| Compound | Case | Theory | Remark | Result |
|---|---|---|---|---|
| amorphous oxide of In and Ga in the atomic ratio 2:1 | In atom (bonded to 5 O; 3.68 Å from the defect) at an O vacancy (charge +2; the missing O was bonded to 4 In; nearest metals In at 2.2 Å, In at 2.3 Å, In at 2.3 Å, In at 2.5 Å and In at 3.6 Å) | LAK on r²SCAN geometries | such values missed their lab check, which had only other elements; a learned potential made the glass; the sign means little, as η is near 1 | C_Q (e²qQ/h) of ¹¹⁵In -236 MHz |
| amorphous oxide of In and Zn in the atomic ratio 5:1 | In atom (bonded to 6 O at 2.09 to 2.62 Å), defect-free, quenched sample 7 | LAK on r²SCAN geometries | such values missed their lab check, which had only other elements; a learned potential made the glass | C_Q (e²qQ/h) of ¹¹⁵In -292 MHz |
| amorphous oxide of In and Zn in the atomic ratio 2:1 | In atom (bonded to 5 O; 3.98 Å from the defect) at an O vacancy with one H 3.7 Å away (charge -1; as H on metal; the missing O was bonded to 1 In and 2 Zn; the metals nearest to the vacant site are Zn at 1.7 Å, In at 1.8 Å, Zn at 1.8 Å, Zn at 3.0 Å and In at 3.4 Å) | DFT (r2SCAN) | such values missed their lab check, which had only other elements; a learned potential made the glass; it may ionize in a larger cell; metals trap two of the electrons, and in HSE06 such forms are almost never as stable as charge +1 | C_Q (e²qQ/h) of ¹¹⁵In -111 MHz; quadrupole asymmetry parameter η 0.71 |